{"compound": "gaseous RuCpMe(CO)⁻", "system": "anion of: carbonyl(cyclopentadienyl)(methyl)ruthenium", "method": "ωB97M-V//ωB97X-D3(BJ)", "spin degeneracy of the electronic ground state": 2}
{"compound": "gaseous HfF2(NMe2)2", "system": "name: bis(dimethylamido)difluorohafnium", "method": "r2SCAN-D4//ωB97X-D3(BJ)", "remark": "not checked against measurements", "vertical ionization energy [eV]": 7.96, "adiabatic ionisation potential (AIP) [eV]": 7.35}
{"compound": "polar orthorhombic (Pca21) ZrO₂ with Sc on 6.25% of the cation sites and compensating vacancies on 1.56% of the O sites", "system": "(111) film, -3% biaxial strain, one Zr₃₀Sc₂O₆₃ SQS", "method": "DFT (PBEsol)", "remark": "not checked against measurements", "one third of the trace of the static dielectric tensor at fixed strain": 25.3, "static relative permittivity εr along the film normal at constant strain": 26.1, "tr(ε∞)/3": 5.47, "static k value along the long a-axis at fixed strain": 21.0, "strain-clamped static dielectric constant εbb": 25.6, "static k value along the polar c axis at fixed strain": 29.4}
{"compound": "single Mo adatom on the Cu(111) surface alloy with 25 at.% Sb in the outermost layer", "method": "DFT (PBEsol)", "remark": "not checked against measurements; functionals disagree on its spin; the added element's arrangement is assumed", "Ea for hopping along the fast-diffusion direction [eV]": 0.372}
{"compound": "a-InGaO (In:Ga = 3:1)", "system": "O atom (bonded to 3 In and 1 Ga; 1.64 Å from the defect) at an O vacancy (charge +2; the missing O was bonded to 4 In and 1 Ga; nearest metals Ga at 2.2 Å, In at 2.2 Å, In at 2.4 Å, In at 2.5 Å and In at 2.6 Å)", "method": "HSE06 on r2SCAN geometries", "remark": "such values missed their lab check; a learned potential made the glass; includes a lasting rearrangement of the glass", "electric quadrupole coupling constant C_Q of the O-17 nucleus [MHz]": 2.53}
{"compound": "bixbyite In₂O₃", "system": "Ge-C pair (Ge_{In}–C_{O}), net charge +3, at the In lattice position having 6 O atoms 2.13 to 2.23 Å away", "method": "DFT (r2SCAN)", "net Bader charge of one indium atom located 3.6 Å from the centre of the defect [e]": 1.94, "net Bader charge of one oxygen atom located 3.7 Å from the centre of the defect [e]": -1.27, "net Bader charge of one oxygen atom located 3.8 Å from the centre of the defect [e]": -1.27, "net Bader charge of one oxygen atom located 3.9 Å from the centre of the defect [e]": -1.27, "net Bader charge of one indium atom located 4.0 Å from the centre of the defect [e]": 1.93, "net Bader charge of one indium atom located 4.2 Å from the centre of the defect [e]": 1.92}
{"compound": "a-GaZnO (Ga:Zn = 1:1)", "system": "O atom (bonded to 2 Ga; 2.80 Å from the defect) at an O vacancy holding one H (charge -1; as H on metal; the missing O was bonded to 1 Ga and 3 Zn; nearest metals Ga at 1.5 Å, Zn at 1.7 Å, Zn at 1.8 Å, Zn at 2.0 Å and Ga at 3.3 Å)", "method": "HSE06 on r2SCAN geometries", "remark": "such values missed their lab check; a learned potential made the glass; metals trap two of the electrons, and in HSE06 such forms are almost never as stable as charge +1; the sign means little, as η is near 1", "electric quadrupole coupling constant C_Q of the O-17 nucleus [MHz]": 4.39}
{"compound": "L1₂-ordered Pt₃Ag", "method": "DFT (PBEsol)", "remark": "not checked against measurements", "ρ₀λ product (constant mean free path approximation) [×10⁻¹⁶ Ω m²]": 6.75}
{"compound": "reaction tmeda* → CH3N(CH3)CH2CHN(CH3)CH3* + H* on Co(0001)", "system": "tmeda: tetramethylethylenediamine", "method": "harmonic transition-state theory on rev-vdW-DF2", "remark": "this method missed its lab check on barriers", "log10 of the forward rate coefficient in s⁻¹ at 200 °C": 9.0, "log10 of the forward rate coefficient in s⁻¹ at 300 °C": 9.9, "log10 of the forward rate coefficient in s⁻¹ at 400 °C": 10.5, "log10 of the backward rate constant in site⁻¹ s⁻¹ at 300 °C and unit coverages": 6.6, "log10 of the probability of reaction per surface impingement from the gas at 300 °C": 0.0}
{"compound": "substitutional Mo at a site 3.0 Å below the Ru(10-10) surface", "method": "BEEF-vdW on rescaled rev-vdW-DF2 geometries", "remark": "the same calculation in rev-vdW-DF2 missed its lab check on pure metals", "substitution energy of Mo for Ru relative to bulk Mo and bulk Ru [eV]": -0.45, "segregation energy E_seg with respect to the same type of site at a depth of 4.6 Å (negative if this site is favoured) [eV]": -0.19}
{"compound": "Zr₅Sb₃S", "space_group": "P6₃/mcm, no. 193", "system": "r2SCAN-relaxed structure", "method": "r2SCAN+SOC + Boltzmann transport with a constant mean free path", "remark": "the same calculation in r2SCAN missed its lab check; so anisotropic that a polycrystal's value can lie far from the mean", "single-band carrier concentration at 295 K from the absolute value of the mean RH [×10²² cm⁻³]": 0.815, "μ_Hall/ℓ (T = 295 K, MFP ℓ in nm) [cm2/V·s]": 3.08}
{"compound": "an extra Ga atom in amorphous Si2N2O", "system": "charge +2, mean over cells' lowest sites", "method": "DFT (r2SCAN)", "remark": "this method missed its lab check; a learned potential made the glass; the guest binds to a flaw of the glass in some cells", "d_min(Ga–X), X = any neighbouring atom [Å]": 1.91}
{"compound": "surface-bound SiH₂I₂ on PtSi (011) in the b < a < c axis setting, Si-terminated", "method": "rev-vdW-DF2", "nearest-neighbour I_ads–Si_surf distance [Å]": 3.12, "largest I-Si bond length inside the adsorbate [Å]": 2.50, "silicon–hydrogen bond length in the adsorbate [Å]": 1.49}
{"compound": "zinc-blende BN", "system": "antisite B on the N sublattice (B_{N}), charge-state-specific ground-state geometry", "method": "hybrid DFT (HSE06)", "remark": "the spin is unsure; it may have changed its form; not checked against measurements", "thermodynamic transition level (0/-1) relative to the valence band maximum, uniaxial stress along [110] giving -1% strain, energetically preferred orientation [eV]": 2.450}
{"compound": "amorphous oxide with a metal composition of In:Ga:Zn = 10:1:1", "system": "12 non-hydroxyl O atoms (those within 4 Å of the defect) at interstitial H (charge +1; as a hydroxyl; nearest metals In at 2.6 Å, In at 2.7 Å, In at 2.7 Å, Ga at 2.9 Å and In at 3.0 Å)", "method": "DFT (r2SCAN)", "remark": "not checked against measurements; a learned potential made the glass; without the cell's charged background, about 0.2 eV higher per unit of positive charge", "mean initial-state chemical shift in O 1s binding energy with respect to the same sites in the defect-free host [eV]": 0.11}
{"compound": "the aqueous reaction H2O + Si(SiH3)3(SiH2OH) → SiH2(OH)2 + SiH(SiH3)3", "system": "undissociated molecules at 1 mol/L in pure water, no explicit solvent", "method": "DLPNO-CCSD(T)/CBS//B3LYP-D4 plus ωB97M-V/SMD solvation", "remark": "checked against only a few measurements", "ΔG_rxn at 25 °C [kJ/mol]": -99.4}